Pca21-phase Hf₀.₅Zr₀.₅O₂ doped with 6.25% Y and 3.12% Ge (cation-site basis) and containing 1.56% compensating O vacancies (O-site basis), zero stress, single Zr₁₅Hf₁₄Y₂GeO₆₃ SQS, homogeneous polarization switching via the tetragonal phase | LDA (remark: not checked against measurements) | energy barrier for polarization reversal 38.2 meV per formula unit | E_reversed − E_initial (dopants fixed in place) 24.5 meV per formula unit | P_s = ΔP/2 along the c axis 48.2 μC cm⁻²
adsorbate-free Ru (0001) facet, surface Ru atom (bonded to 9 Ru, and to 2 C of the adsorbate; 0.1 Å above the adsorbate-free surface's top heavy atom) beside the adsorbed product of the step Pt(MeCp)Me3 → C9H15Pt* + H* (Pt(MeCp)Me3 dissociates at a C-H bond of the ring's methyl), adsorbed at an areal density of 0.99/nm² | r2SCAN on r2SCAN+rVV10 geometries (remark: the product may have lower forms) | net Bader charge of the ruthenium atom in the ground state 0.04 e | Bader charge of Ru with the core hole (hole charge included) -0.24 e
H atom transfer from adsorbed CHNH to the Si-terminated (112) surface of tetragonal WSi₂, leaving HCN* | r2SCAN+rVV10//rev-vdW-DF2 (remark: the same calculation in rev-vdW-DF2 missed its lab check) | activation barrier relative to the adsorbed reactant 1.13 eV
PbOF⁻ + F dissociation channel of electron attachment to an isolated PbOF₂ molecule | B2GP-PLYP-D3(BJ)//ωB97X-D3(BJ) (remark: not checked against measurements) | 0 K thermochemical threshold energy -0.86 eV
Pt (Fm3̄m, no. 225), freestanding 1.81 nm thick membrane with (111) surface orientation, made, 8-layer slab | PBEsol (remark: not checked against measurements) | energy per atom relative to the bulk crystal at 0 K 0.192 eV atom⁻¹ | excess energy per unit nominal surface area at 0 K 1.85 J/m2
gas-phase ion-pair formation e⁻ + CH2=CMeCOOMe → CH3C(CH2)CO⁺ + OCH3⁻ + e⁻, parent molecule: methyl methacrylate | PBE0-D3(BJ)//ωB97X-D3(BJ) (remark: not checked against measurements) | 0 K thermochemical threshold energy 9.43 eV
amorphous 1:3:6 indium-gallium-zinc oxide, O atom (bonded to 1 Ga and 3 Zn; to 1 In, 1 Ga and 2 Zn without the defect; 3.33 Å from the defect) at interstitial H (charge +1; as a hydroxyl; nearest metals Ga at 2.3 Å, Zn at 2.5 Å, In at 2.6 Å, In at 2.9 Å and Ga at 2.9 Å) | r2SCAN (remark: such values missed their lab check; a learned potential made the glass) | ¹⁷O quadrupolar coupling constant C_Q -2.70 MHz | quadrupolar asymmetry 0.45
zinc blende AsIn, substitutional silicon on the arsenic site, N_defect = 1e20 cm^-3, charge state -1, free-carrier scattering omitted | PBEsol (partly with r2SCAN force constants) + T-matrix and Boltzmann transport (remark: the same calculation in r2SCAN missed its lab check on dopants that give free carriers; the defect's scattering is probably a little low; the host's gap nearly or wholly closes in this functional) | relative decrease in lattice thermal conductivity κ_L at 300 K 15 % | added lattice thermal resistivity Δ(1/κ_L) at 300 K 8.4 m K/kW
Hf₀.₅Zr₀.₅O₂ (polar orthorhombic Pca2₁) doped with Mg on 3.12% of the cation sublattice and charge-balanced by vacancies on 1.56% of O sites, film orientation (111), -2% biaxial strain, Zr₁₆Hf₁₅MgO₆₃ simulation cell, one quasi-random structure | LDA (remark: not checked against measurements) | mean static k value at fixed strain 22.1 | ε_zz^S (static, z along the film normal) 23.3 | average high-frequency dielectric constant ε_∞ 5.26 | ε_a at fixed strain (static, long axis) 19.0 | constant-strain static dielectric constant, b-axis component 23.2 | polar-axis (c) static dielectric constant, strain-clamped 24.0
gas-phase reaction SiH3(iPr) → SiH3 + iPr | a collision-limit estimate on CCSD(T)//PBE0-D3(BJ) (remark: not checked against measurements) | upper-bound log10 k(p→∞) at 200 °C, with k in s⁻¹ -18.2 | upper-bound log10 k(p→∞) at 300 °C, with k in s⁻¹ -11.7 | upper-bound log10 k(p→∞) at 400 °C, with k in s⁻¹ -7.2
gas-phase electron-impact dissociative ionization GaH₃(OH₂) + e⁻ → H₂O⁺ + GaH₃ + 2e⁻ | PBE0-D3(BJ)//ωB97X-D3(BJ) (remark: not checked against measurements) | 0 K thermochemical threshold energy 12.86 eV
free pair of neutral oxygen and gallium atoms, lowest-energy electronic solution found, vs. two non-interacting atoms | scalar-relativistic PBE0 (remark: not checked against measurements) | interaction energy at a separation of 1.5 Å -3.341 eV